{"compound": "Sr2CaInO", "space_group": "P4/mmm", "method": "WC", "E_f [eV per atom]": -1.40}